Calculated properties

Calculations on an O atom (bonded to 2 In and 3 Zn; to 2 In and 2 Zn without the defect; 3.75 Å from the defect) at interstitial H (charge +1; as a hydroxyl; nearest metals Zn at 2.4 Å, Zn at 2.5 Å, In at 2.6 Å, Ga at 2.9 Å and In at 3.0 Å) in amorphous InGaZnO4 generated with a cooling rate of 3 K/ps with LAK on r2SCAN geometries (remark: such values missed their lab check; a learned potential made the glass; includes a lasting rearrangement of the glass) yield a C_Q(¹⁷O) of 2.29 MHz.